{"compound": "amorphous ZnO/Ta2O5-doped GeO2 (16.2 mol% ZnO and 8.1 mol% Ta2O5)", "method": "r2SCAN with HSE06's shift", "remark": "a learned potential made the glass", "computed Tauc gap [eV]": 4.62, "n at 633 nm": 1.776}
{"compound": "a-HfO2-ZrO2-Ta2O5-TiO2 (34.9 mol% ZrO2, 16.3 mol% Ta2O5 and 14 mol% TiO2, balance HfO2)", "method": "r2SCAN with HSE06's shift", "remark": "a learned potential made the glass", "computed Tauc gap [eV]": 4.45, "n at 633 nm": 2.141}
{"compound": "amorphous Hf66Ta16Al10Si8 oxide", "method": "r2SCAN with HSE06's shift", "remark": "a learned potential made the glass", "computed Tauc gap [eV]": 5.11, "n at 633 nm": 2.007}
{"compound": "a-In2O3-WO3-Ga2O3 (29.1 mol% WO3 and 5.1 mol% Ga2O3, balance In2O3)", "method": "r2SCAN with HSE06's shift", "remark": "a learned potential made the glass", "computed Tauc gap [eV]": 3.11, "n at 633 nm": 2.108}
{"compound": "a-Al2O3-SiO2 (33.3 mol% Al2O3, balance SiO2)", "method": "r2SCAN with HSE06's shift", "remark": "a learned potential made the glass", "computed Tauc gap [eV]": 6.29, "n at 633 nm": 1.552}
{"compound": "a-Se40Ge27S20Sb13", "method": "r2SCAN with HSE06's shift", "remark": "a learned potential made the glass; this method failed a lab check: Tauc gap, between like materials", "computed Tauc gap [eV]": 1.58}
{"compound": "a-Ge47Te31As14Se8", "method": "r2SCAN with HSE06's shift", "remark": "a learned potential made the glass; this method failed a lab check: Tauc gap, between like materials", "computed Tauc gap [eV]": 0.464}
{"compound": "amorphous Sb15Ge13Se72", "method": "r2SCAN with HSE06's shift", "remark": "a learned potential made the glass; this method failed a lab check: Tauc gap, between like materials", "computed Tauc gap [eV]": 1.50}
{"compound": "amorphous As33Ge27Te40", "method": "r2SCAN with HSE06's shift", "remark": "a learned potential made the glass; this method failed a lab check: Tauc gap, between like materials", "computed Tauc gap [eV]": 0.542}
{"compound": "a-Al2O3-SiO2-HfO2 (31.8 mol% SiO2 and 16.7 mol% HfO2, balance Al2O3)", "method": "r2SCAN with HSE06's shift", "remark": "a learned potential made the glass", "computed Tauc gap [eV]": 6.08, "n at 633 nm": 1.670}
{"compound": "a-HfO2-MgO-TiO2 (37 mol% MgO and 13 mol% TiO2, balance HfO2)", "method": "r2SCAN with HSE06's shift", "remark": "a learned potential made the glass", "computed Tauc gap [eV]": 4.51, "n at 633 nm": 2.019}
{"compound": "a-Al2O3-SiO2-TiO2-B2O3 (33.3 mol% TiO2, 20.7 mol% Al2O3 and 12.7 mol% B2O3, balance SiO2)", "method": "r2SCAN with HSE06's shift", "remark": "a learned potential made the glass", "computed Tauc gap [eV]": 4.38, "n at 633 nm": 1.738}
{"compound": "a-BaO-La2O3-SiO2 (31.3 mol% SiO2 and 20.5 mol% La2O3, balance BaO)", "method": "r2SCAN with HSE06's shift", "remark": "a learned potential made the glass", "computed Tauc gap [eV]": 5.03, "n at 633 nm": 1.868}
{"compound": "a-Al0.63Y0.28Si0.09O0.96N0.39", "method": "r2SCAN with HSE06's shift", "remark": "a learned potential made the glass", "computed Tauc gap [eV]": 4.56, "n at 633 nm": 1.890}
{"compound": "a-Si0.91Y0.09O1.5N0.31", "method": "r2SCAN with HSE06's shift", "remark": "a learned potential made the glass", "computed Tauc gap [eV]": 5.78, "n at 633 nm": 1.599}
{"compound": "amorphous Y2O3-doped HfO2 (10.5 mol% Y2O3)", "method": "r2SCAN with HSE06's shift", "remark": "a learned potential made the glass", "computed Tauc gap [eV]": 5.48, "n at 633 nm": 2.068}
{"compound": "a-Al2O3-SiO2-TiO2 (30.9 mol% SiO2 and 22.1 mol% TiO2, balance Al2O3)", "method": "r2SCAN with HSE06's shift", "remark": "a learned potential made the glass", "computed Tauc gap [eV]": 4.59, "n at 633 nm": 1.739}
{"compound": "amorphous Zr65Hf35 oxide", "method": "r2SCAN with HSE06's shift", "remark": "a learned potential made the glass", "computed Tauc gap [eV]": 5.10, "n at 633 nm": 2.165}
{"compound": "a-Al0.37Si0.34Hf0.29O0.8N0.68", "method": "r2SCAN with HSE06's shift", "remark": "a learned potential made the glass", "computed Tauc gap [eV]": 4.16, "n at 633 nm": 2.040}
{"compound": "a-SiO2", "method": "r2SCAN with HSE06's shift", "remark": "a learned potential made the glass", "computed Tauc gap [eV]": 8.11, "n at 633 nm": 1.456}
{"compound": "amorphous Nb50Ta34Zr16 oxide", "method": "r2SCAN with HSE06's shift", "remark": "a learned potential made the glass", "computed Tauc gap [eV]": 4.19, "n at 633 nm": 2.170}
{"compound": "a-ZrO2-La2O3-Al2O3 (22.3 mol% La2O3 and 21.6 mol% Al2O3, balance ZrO2)", "method": "r2SCAN with HSE06's shift", "remark": "a learned potential made the glass", "computed Tauc gap [eV]": 5.38, "n at 633 nm": 2.005}
{"compound": "a-Se50As37Sb13", "method": "r2SCAN with HSE06's shift", "remark": "a learned potential made the glass; this method failed a lab check: Tauc gap, between like materials", "computed Tauc gap [eV]": 1.35}
{"compound": "a-Te72Ge15Se13", "method": "r2SCAN with HSE06's shift", "remark": "a learned potential made the glass; this method failed a lab check: Tauc gap, between like materials", "computed Tauc gap [eV]": 0.674}
{"compound": "amorphous Al43Hf29Zr28 oxynitride with 21% N", "method": "r2SCAN with HSE06's shift", "remark": "a learned potential made the glass", "computed Tauc gap [eV]": 4.12, "n at 633 nm": 2.124}
{"compound": "a-Al2O3-SiO2-Na2O (34.1 mol% Al2O3 and 17.4 mol% Na2O, balance SiO2)", "method": "r2SCAN with HSE06's shift", "remark": "a learned potential made the glass", "computed Tauc gap [eV]": 5.86, "n at 633 nm": 1.532}
{"compound": "a-Si0.81Mg0.19O0.3N1.01", "method": "r2SCAN with HSE06's shift", "remark": "a learned potential made the glass", "computed Tauc gap [eV]": 4.77, "n at 633 nm": 1.913}
{"compound": "a-HfO2-Al2O3-La2O3-Nb2O5 (19.9 mol% Al2O3, 14.2 mol% La2O3 and 7.8 mol% Nb2O5, balance HfO2)", "method": "r2SCAN with HSE06's shift", "remark": "a learned potential made the glass", "computed Tauc gap [eV]": 4.69, "n at 633 nm": 1.984}
{"compound": "a-SiO2-Al2O3-ZrO2 (26.3 mol% ZrO2 and 14.3 mol% Al2O3, balance SiO2)", "method": "r2SCAN with HSE06's shift", "remark": "a learned potential made the glass", "computed Tauc gap [eV]": 5.68, "n at 633 nm": 1.653}
{"compound": "amorphous Si92Al8 oxynitride with 77% N", "method": "r2SCAN with HSE06's shift", "remark": "a learned potential made the glass", "computed Tauc gap [eV]": 4.79, "n at 633 nm": 1.949}
{"compound": "a-SiO2-P2O5-TiO2 (22 mol% TiO2 and 15.6 mol% P2O5, balance SiO2)", "method": "r2SCAN with HSE06's shift", "remark": "a learned potential made the glass", "computed Tauc gap [eV]": 4.18, "n at 633 nm": 1.623}
{"compound": "amorphous Y2O3-doped HfO2 (8.1 mol% Y2O3)", "method": "r2SCAN with HSE06's shift", "remark": "a learned potential made the glass", "computed Tauc gap [eV]": 5.43, "n at 633 nm": 2.080}